Simulation summary

When Pb3Ba5Cl (No. 12) is calculated with DFT (r2SCAN), the n(Cl 3p) per atom summed over filled states is 5.8 and the chlorine 3p band centre (filled states only, Fermi level at zero) is -5.97 eV.
When CuRhV6 (No. 200) is calculated with DFT (r2SCAN), the nearest-neighbour V–V distance is 2.35 Å, the distance between the nearest vanadium and copper atoms is 2.63 Å and the distance between the nearest vanadium and rhodium atoms is 2.64 Å.